DFT results

Formula	Space group	Theory	Mixing energy relative to Cs3Au2I and Rb3Au2I in the Immm structure [meV/atom]
Au4Cs3I2Rb3	C2/m	rev-vdW-DF2	3.196